Simulation summary

Calculations on W-doped Σ3 (112)[1-10] symmetric tilt grain boundary of fcc Ir (one Ir atom replaced by solute per 0.72 nm² of GB, 3.7 Å from the boundary plane) with DFT-r2SCAN (remark: this method missed its lab check) yield an impurity segregation energy with respect to the substitutional position in bulk Ir (negative = attractive) of 0.18 eV.